DFT (PBEsol) gives Ti2V4CN5 in P3m1 (on the lattice of Ti2W4CN5) a calculated bandgap of 0.00 eV.
mBEEF gives half-Heusler TiPtGe in F-43m (+0.8% biaxial strain in the (001) plane) a calculated bandgap of 1.02 eV.
hybrid DFT (HSE06) gives Ba2Ge in Fm-3m, cubic a calculated bandgap of 0.37 eV.
HSE12 gives Ga2AlPAs2 in Imm2 a calculated bandgap of 2.31 eV.
DFT (PBEsol) gives IrRh3P4S4 in R3 a calculated bandgap of 1.55 eV.
r2SCANh predicts that Na3GaP2O8 in C2/m has a calculated bandgap of 5.83 eV.
AM05 gives Cs2MgH4 in I4/mmm, tetragonal (+2.4% biaxial strain in the (100) plane) a calculated bandgap of 2.82 eV.
DFT (r2SCAN) gives Mo3Si4 in I4/mmm a calculated bandgap of 0.00 eV.
DFT (PBEsol) gives ordered Rb0.5K0.5ZnP in P-3m1, trigonal a calculated bandgap of 0.81 eV.
DFT (r2SCAN) gives PbSn5Te6 in C2/m, monoclinic a calculated bandgap of 0.25 eV.
optB88-vdW gives Na2LaBiSe3S in Pm a calculated bandgap of 1.63 eV.
DSH predicts that ScGaAl2N4 in Pm has a calculated bandgap of 4.79 eV.